DFT results

Within DFT (r2SCAN), TiRuRhGa (space group F-43m, cubic) (at 600 K) is found to have an upper cut-off frequency enclosing 50% of the integrated spectral thermal conductivity κ(ω) for 100 nm grains of 136 cm-1 and an upper cut-off frequency enclosing 90% of the integrated spectral thermal conductivity κ(ω) for 100 nm grains of 212 cm-1.

Cu3TaTeSe3 (space group R3m) (at 300 K) was studied in DFT (r2SCAN), where its upper cut-off frequency enclosing 50% of the integrated spectral thermal conductivity κ(ω) for 100 nm grains equals 39 cm-1 and its upper cut-off frequency enclosing 90% of the integrated spectral thermal conductivity κ(ω) for 100 nm grains equals 67 cm-1.